Simulation summary

An O atom (bonded to 1 Ga and 3 Zn; 3.14 Å from the defect) at an O vacancy holding one H (charge -1; as H on metal; the missing O was bonded to 4 Zn; nearest metals Zn at 1.9 Å, Zn at 2.0 Å, Zn at 2.1 Å, Zn at 2.2 Å and Zn at 3.4 Å) in amorphous Ga-Zn-O with Ga:Zn = 1:5 was studied in HSE06 on r²SCAN geometries (remark: such values missed their lab check; a learned potential made the glass; it may ionize in a larger cell; metals trap two of the electrons, and in HSE06 such forms are almost never as stable as charge +1), where its ¹⁷O quadrupolar coupling constant C_Q equals 2.48 MHz.
Within r²SCAN, GaAs [F-43m] ((111)[1-10] shear loading, all other σ<sub>ij</sub> = 0) is found to have a shear stress (true) at 1.4% applied shear strain of 0.55 GPa, a shear stress (true) at 3.5% applied shear strain of 1.36 GPa, a shear stress (true) at 7% applied shear strain of 2.67 GPa, a shear stress (true) at 10.5% applied shear strain of 3.87 GPa, a shear stress (true) at 14% applied shear strain of 4.93 GPa and a shear stress (true) at 17.5% applied shear strain of 5.83 GPa.
Within r²SCAN, Y-doped polar orthorhombic HfO<sub>2</sub> (Pca2₁) with Y on 6.25% of cation sites and charge-compensating vacancies on 1.56% of O sites ((111) layer under equibiaxial strain of 0%, one Hf<sub>30</sub>Y<sub>2</sub>O<sub>63</sub> special quasi-random cell, domain-wall-free polarization reversal through the tetragonal phase) (remark: not checked against measurements) is found to have a barrier height for polarization switching of 69.2 meV per formula unit, an E<sub>reversed</sub> − E<sub>initial</sub> (dopants fixed in place) of 17.5 meV per formula unit and a c-axis spontaneous polarization, half the polarization change on switching of 47.4 μC cm⁻².
Within PBEsol ΔSCF on r²SCAN geometries, the Zn-vacancy pair (Zn<sub>Ga</sub>–V<sub>As</sub>) in CuAu-type InGaAs<sub>2</sub> (In and Ga in alternate (001) planes (the real alloy is mostly random), charge +2, atom: In with 3 As at 2.57 to 2.58 Å, 3.1 Å from the defect) (remark: such values missed their lab check, which had only other elements; one k-point can split like atoms by about 0.3 eV; less sure, as charge may have moved towards the hole) is found to have an In 3d core-level binding energy shift from the defect-free crystal of 0.90 eV.
the aqueous cleavage of the Si-Si bond of SiH(OH)-SiH2 in the ring SiH(OH)(SiH2)5 (a cluster model of amorphous silicon) by F⁻ (3 further explicit waters, etchant at 1 mol/L, associative path) was studied in LC-ωPBE-D3(BJ)/SMD//B3LYP-D4 (remark: this method missed its lab check; no saddle was found, so a constrained structure stands in for it), where its G(TS2) − G(separated reactants) for the Si–Si bond-breaking step at 25 °C equals 73.1 kJ/mol.
A Ga atom (bonded to 4 O; to 5 O without the defect; 2.28 Å from the defect) at interstitial H (charge +1; as a hydroxyl; nearest metals Ga at 2.3 Å, Ga at 2.6 Å, Ga at 2.8 Å, Ga at 2.8 Å and Ga at 2.8 Å) in amorphous In-Ga-O with In:Ga = 1:5 was studied in HSE06 on r²SCAN geometries (remark: such values missed their lab check; a learned potential made the glass), where its ⁷¹Ga quadrupole coupling C_Q (eQV_zz/h) equals 18.6 MHz.
Within RPBE//rev-vdW-DF2, N<sub>2</sub>H<sub>4</sub>* → 2 NH<sub>2</sub>* on Cp-precovered Ir(211) (1.6 Cp/nm²) (simulation cell of 1.82 nm² in the surface plane) is found to have a reaction barrier measured from the adsorbed reactant of 0.11 eV and a reverse activation energy relative to the separately adsorbed products of 2.62 eV.
Within transition-state theory with Eckart tunneling on PBE0-D3(BJ)//ωB97X-D3(BJ), the gas-phase ligand exchange MoH2(EtCp)2 + SiH2Cl2 → MoH(EtCp)2Cl + SiH3Cl (remark: not checked against measurements) is found to have a base-10 logarithm of the limiting high-pressure rate constant k<sub>∞</sub> in cm³ molecule⁻¹ s⁻¹ at 100 °C of -31.7, a base-10 logarithm of the limiting high-pressure rate constant k<sub>∞</sub> in cm³ molecule⁻¹ s⁻¹ at 200 °C of -28.3, a base-10 logarithm of the limiting high-pressure rate constant k<sub>∞</sub> in cm³ molecule⁻¹ s⁻¹ at 300 °C of -26.1 and a base-10 logarithm of the limiting high-pressure rate constant k<sub>∞</sub> in cm³ molecule⁻¹ s⁻¹ at 400 °C of -24.6.
Within r²SCAN with semicore states, an O atom (bonded to 2 In, 1 Ga and 1 Zn at 1.88 to 2.24 Å) in amorphous In-Ga-Zn oxide (In:Ga:Zn = 3:2:1) (defect-free, quenched sample 3) (remark: such values missed their lab check; a learned potential made the glass) is found to have a ¹⁷O quadrupolar coupling constant C_Q of -2.62 MHz.
Within optB86b-vdW on r²SCAN geometries, Ca in solid solution in RuTi [Pm-3m] (element-rich limits at μ<sub>i</sub> = μ<sub>i</sub>(pure element) or where a vacancy formation energy reaches zero, other compounds neglected) (remark: the same calculation in r2SCAN missed its lab check; may not be converged with the cell's size; this route is in doubt) is found to have an equilibrium E<sub>a</sub> for Ru-vacancy-assisted diffusion from the ground-state site, Ru-rich of 9.77 eV, a Ru-rich equilibrium activation enthalpy of diffusion via V_Ti, with its most stable site as the zero of energy of 4.54 eV, a Ti-rich equilibrium activation enthalpy of diffusion via V_Ru, with its most stable site as the zero of energy of 5.19 eV and an equilibrium E<sub>a</sub> for Ti-vacancy-assisted diffusion from the ground-state site, Ti-rich of 6.07 eV.
An In atom (with a share of the trapped electrons; neighbours O at 2.18, 2.19, 2.22, 2.31 and 2.49 Å; nearest metal Ga at 2.79 Å; 4.82 Å from the defect) at an O vacancy holding one H (charge -1; as H on metal; the missing O was bonded to 1 In and 2 Ga; nearest metals Ga at 1.7 Å, In at 2.0 Å, Ga at 3.0 Å, Ga at 3.5 Å and Ga at 3.5 Å) in amorphous In-Ga-O with In:Ga = 1:1 was studied in LAK on r²SCAN geometries (remark: such values missed their lab check, which had only other elements; a learned potential made the glass; it may ionize in a larger cell; metals trap two of the electrons, and in HSE06 such forms are almost never as stable as charge +1; includes a lasting rearrangement of the glass), where its quadrupole coupling constant C_Q of ¹¹⁵In equals -202 MHz and its quadrupole asymmetry parameter η equals 0.54.
Ca on Al's site next to Ti on Al's site in wurtzite AlN [P63mc] (charge +1, spin 1/2, about C1 symmetry, nucleus: Al with 4 N at 1.85 to 1.90 Å, 1.9 Å from the atom with the most spin, the lower in isotropic coupling's size of 2 such) was studied in DD-PBE0 on HSE06 geometries, where its aluminum-27 nuclear quadrupole coupling eQV_zz/h equals 6.10 MHz and its integrated spin magnetization in the atom's Voronoi volume equals -0.004 electrons.